Simulation summary

According to GGA-PBEsol, a neutral titanium vacancy in TiSi$_2$NbC$_4$ in P3m1 (pure-element reservoirs, 32-atom supercell) has an E$_f$ of 6.4 eV.